Calculated properties

gas-phase protolysis NiCp2 + PH3 → Ni(PH2)Cp + CpH; transition-state theory with Eckart tunneling on PW6B95-D3(BJ)//ωB97X-D3(BJ) (remark: the same calculation in ωB97M-V missed its lab check on rates); log10 rate constant (cm3 molecule-1 s-1, 100 °C, high-P limit) -31.1; log10 rate constant (cm3 molecule-1 s-1, 200 °C, high-P limit) -27.2; log10 rate constant (cm3 molecule-1 s-1, 300 °C, high-P limit) -24.6; log10 rate constant (cm3 molecule-1 s-1, 400 °C, high-P limit) -22.7
CF<sub>2</sub>/monolayer MoSe<sub>2</sub>, freestanding, not dissociated, surface concentration 0.66E14 cm-2; r2SCAN+rVV10; E<sub>def</sub>(surface) 0.00 eV; E(adsorbate in adsorbed geometry) − E(relaxed free adsorbate) 0.00 eV; E<sub>int</sub> between the deformed adsorbate and surface -0.19 eV; nonlocal vdW term of the adsorption energy -0.12 eV; ΔZPVE upon adsorption 0.02 eV; ω<sub>max</sub> of the adsorbate (harmonic) 1182 cm⁻¹
reaction Rh(C2H4)2(acac)* → Rh(CH3C(O)CHC(CH2)O)(C2H4)2* + H* on Rh(100), acac: acetylacetonate; harmonic transition-state theory on optB88-vdW//rev-vdW-DF2 (remark: the same calculation in rev-vdW-DF2 missed its lab check on barriers); base-10 logarithm of the forward reaction rate constant in s⁻¹ at 200 °C 7.3; base-10 logarithm of the forward reaction rate constant in s⁻¹ at 300 °C 8.3; base-10 logarithm of the forward reaction rate constant in s⁻¹ at 400 °C 8.9; log10 k<sub>b</sub> (s⁻¹ per site, unit coverages) at 300 °C 1.6; reactive sticking coefficient at 300 °C (log10) 0.0
rhombohedral LaAlO<sub>3</sub>, Mg atom occupying an Al lattice site, N↑ − N↓ equivalent to 2 μB at q = +1 and 1 μB at q = 0; HISS (remark: such values missed their lab check); vertical emission energy for radiative capture of an electron by the defect in charge state +1 4.01 eV; vertical absorption energy for exciting a valence band electron to the defect at charge +1 2.15 eV
pristine C54 TiSi<sub>2</sub>(001), surface Ti atom (bonded to 8 Si, and to Br of the adsorbate; 0.1 Å above the adsorbate-free surface's top heavy atom; one of 2 alike) beside reacted Br2 (split into 2 × Br (on Ti)), at a coverage of 0.64/nm²; RPBE ΔSCF on r2SCAN+rVV10 geometries (remark: its lab check passed, but had no case like this; the thin slab distorts; the surface is metastable, as it has a lower form; other products may be lower); Ti 2p3/2 CLS relative to the substrate component 0.82 eV
bare β-Ga2O3(010), surface Ga atom (bonded to 4 O; 0.1 Å below the adsorbate-free surface's top heavy atom; one of 2 alike) beside reacted SiHMe3 (split into C3H9Si (on O) and H (on Ga)), coverage 0.73 per nm²; HSE06 ΔSCF on r2SCAN+rVV10 geometries (remark: its lab check passed, but had no case like this; the surface is metastable, as it has a lower form; its calibration, in a metal, may not carry over; other products may be lower); Ga 2p3/2 binding energy (referenced to the vacuum level of the adsorbate-free surface, calibrated to one measured line) 1123.27 eV
product-complex minimum on the gas-phase potential energy surface for the protolysis Pt(CH<sub>3</sub>O)<sub>2</sub>F<sub>4</sub> + CH<sub>3</sub>OH → Pt(CH<sub>3</sub>O)<sub>3</sub>F<sub>3</sub> + HF, spin triplet; PBE0-D3(BJ)//ωB97X-D3(BJ) (remark: not checked against measurements; strong spin-orbit coupling is left out); relative enthalpy at 298 K (vs. separated reactants) -67.0 kJ/mol
SiHCl<sub>3</sub> adsorbed on (100)-oriented, Co/Si-terminated CoSi after prior adsorption of 3.4 CO per nm², 1.17 nm² surface supercell; rev-vdW-DF2 (remark: this method missed its lab check on clean surfaces; an adsorbed state may be short-lived); ΔE<sub>ads</sub> (negative for stable adsorption) -1.49 eV
amorphous phase of InGaZnO<sub>4</sub> (3 K/ps quench), O atom (bonded to 1 Ga and 2 Zn; 3.61 Å from the defect) at an O vacancy holding one H (charge +1; as H on metal; the missing O was bonded to 2 In and 2 Zn; nearest metals Zn at 1.9 Å, In at 2.0 Å, Zn at 2.3 Å, In at 2.4 Å and Ga at 3.4 Å); LAK on r2SCAN geometries (remark: such values missed their lab check; a learned potential made the glass); ¹⁷O QCC (C_Q) 4.82 MHz
hydroxylated monoclinic HfO<sub>2</sub>(001) surface (7.6 bridging OH/nm²), O atom (bonded to C, and to Hf of the surface) of intact adsorbed acetic acid, at a coverage of 0.95/nm²; HSE06 ΔSCF on r2SCAN+rVV10 geometries (remark: not checked against measurements; at best metastable, as a reacted form is lower); O 1s XPS chemical shift referenced to the O atom bonded to C in the free AcOH molecule -0.32 eV
CuBr surface with (110) orientation, reaction Cu(TMEDA)* + Br* → Cu vacancy + CuBr(TMEDA)(g) (TMEDA = tetramethylethylenediamine) at a top Cu atom (originally bonded to 3 Br), surface unit cell of 1.78 nm²; HSE06-D3(BJ)//r2SCAN+rVV10 (remark: not checked against measurements; the whole slab distorted, so it may not be the real surface); energy change on desorption of the etch product 2.31 eV
gaseous GeH3(NCO), name: (isocyanato)germane; binary-encounter-Bethe (BEB) theory on G0W0 levels//ωB97X-D3(BJ) (remark: not checked against measurements); k<sub>ion</sub> (Maxwellian electrons, k<sub>BT</sub> = 2 eV) 1.3e-16 m³/s; k<sub>ion</sub> (Maxwellian electrons, k<sub>BT</sub> = 3 eV) 1.3e-15 m³/s; k<sub>ion</sub> (Maxwellian electrons, k<sub>BT</sub> = 5 eV) 9.8e-15 m³/s; k<sub>ion</sub> (Maxwellian electrons, k<sub>BT</sub> = 10 eV) 5.7e-14 m³/s